Calculated properties

- TiNb5C4 (C2/m): r2SCAN first-neighbor distance r(Nb–C) 2.15 angstrom, first-neighbor distance r(Ti–C) 2.19 angstrom
- lithium vanadium disulfide (P-3m1): r2SCAN first-neighbor distance r(V–S) 2.44 angstrom, first-neighbor distance r(Li–S) 2.58 angstrom
- PdBr (R-3m): r2SCAN+rVV10 first-neighbor distance r(Pd–Br) 2.56 angstrom
- Ca(H2PO4)2·H2O (P-1): r2SCAN+rVV10 first-neighbor distance r(H–O) 0.98 angstrom, first-neighbor distance r(P–O) 1.50 angstrom, first-neighbor distance r(Ca–O) 2.30 angstrom
- Zn3P2S8 (P-4n2): r2SCAN first-neighbor distance r(P–S) 2.01 angstrom, first-neighbor distance r(Zn–S) 2.30 angstrom
- NaTl2PaBr8 (P2/m): r2SCAN+rVV10 first-neighbor distance r(Pa–Br) 2.69 angstrom, first-neighbor distance r(Na–Br) 2.86 angstrom, first-neighbor distance r(Tl–Br) 3.04 angstrom
- PbAtF (P4/nmm): r2SCAN+rVV10 first-neighbor distance r(Pb–F) 2.55 angstrom, first-neighbor distance r(Pb–At) 3.43 angstrom
- delafossite copper indium oxide (R-3m): r2SCAN first-neighbor distance r(Cu–O) 1.83 angstrom, first-neighbor distance r(In–O) 2.18 angstrom
- diphosphorus triselenide (P21/c): r2SCAN+rVV10 first-neighbor distance r(P–Se) 2.28 angstrom
- cadmium diarsenide (I4122): r2SCAN+rVV10 shortest As–As distance 2.44 angstrom, first-neighbor distance r(Cd–As) 2.70 angstrom
- SnAs (C2/m): r2SCAN+rVV10 first-neighbor distance r(Sn–As) 2.64 angstrom
- V2MoO8 (Cmm2): r2SCAN+rVV10 first-neighbor distance r(V–O) 1.58 angstrom, first-neighbor distance r(Mo–O) 1.70 angstrom
- Ni2MnBr6 (C2/m): r2SCAN+U+rVV10 first-neighbor distance r(Ni–Br) 2.55 angstrom, first-neighbor distance r(Mn–Br) 2.66 angstrom
- 2H-CuScO2 (P63/mmc): r2SCAN first-neighbor distance r(Cu–O) 1.82 angstrom, first-neighbor distance r(Sc–O) 2.12 angstrom
- Nb3AlC2 (P63/mmc): r2SCAN first-neighbor distance r(Nb–C) 2.18 angstrom, first-neighbor distance r(Nb–Al) 2.87 angstrom
- V2CSe2 (P-3m1): r2SCAN+rVV10 first-neighbor distance r(V–C) 2.09 angstrom, first-neighbor distance r(V–Se) 2.49 angstrom